We ran r2SCAN+rVV10 on C₁₁H₁₄N₂O₅ (P2₁) and found that its formation energy is -0.38 eV/atom.

We ran r2SCAN+U on Pb₂NiPuO₈ (Cmmm) and found that its formation energy is -1.54 eV/atom.

We ran r²SCAN on TiNi₂P₂ (P3̄m1) and found that its formation energy is -0.87 eV/atom.

We ran r2SCAN+U on Ca₂PbNpO₆ (R3) and found that its formation energy is -2.82 eV/atom.

We ran r2SCAN+rVV10 on Rb₂U₂Se₅ (Cmce) and found that its formation energy is -1.57 eV/atom.

When NaTlInCl₃ (P2₁/m) is calculated with r2SCAN+rVV10, the formation energy is -1.40 eV/atom.

We ran r2SCAN+U on ZnCoF₅ (P2₁/c) and found that its formation energy is -2.29 eV/atom.

We ran r²SCAN on Pd₂MnIn (P4/mmm) and found that its formation energy is -0.54 eV/atom.

We ran r²SCAN on Sr₂AgGa₃ (Fmmm) and found that its formation energy is -0.48 eV/atom.

We ran r²SCAN on MnRuIr₂ (P4/mmm) and found that its formation energy is -0.17 eV/atom.

When Eu(SO₄)Cl (P2₁/c) is calculated with r²SCAN, the formation energy is -2.15 eV/atom.

When VMo6 (R-3m) is calculated with r²SCAN, the formation energy is -0.07 eV/atom.

When La₂Cu₃Ga₄Al (P4̄m2) is calculated with r²SCAN, the formation energy is -0.54 eV/atom.

When Ru6SiP3 (P21/m) is calculated with r²SCAN, the formation energy is -0.44 eV/atom.

We ran r²SCAN on CaRuSn₄ (I4/mcm) and found that its formation energy is -0.30 eV/atom.

We ran r²SCAN on Ba₂Pd₄Ga₃Si (P4̄m2) and found that its formation energy is -0.68 eV/atom.

When SrLaCoO₄ (Cmcm) is calculated with r2SCAN+U, the formation energy is -2.71 eV/atom.

We ran r²SCAN on LaMgPd (P6̄2m) and found that its formation energy is -0.66 eV/atom.

When α-Na₂CO₃ is calculated with r²SCAN, the formation energy is -1.85 eV/atom. Experiment gives Na2CO3 (C2/m) a formation enthalpy of -1130.7 kJ/mol (298.15 K).

We ran r2SCAN+rVV10 on CsK₃Ag₂Sb₂ (Pm) and found that its formation energy is -0.47 eV/atom.

We ran r²SCAN on PrCo₃Ga₂ (P6/mmm) and found that its formation energy is -0.24 eV/atom.

We ran r2SCAN+rVV10 on SrCaMgSbP (Cmc21) and found that its formation energy is -1.19 eV/atom.

When ErTmO₂(CN₂) (P3m1) is calculated with r²SCAN, the formation energy is -2.47 eV/atom.

When Y8Ge3Te4Se (R-3m) is calculated with r2SCAN+rVV10, the formation energy is -1.57 eV/atom.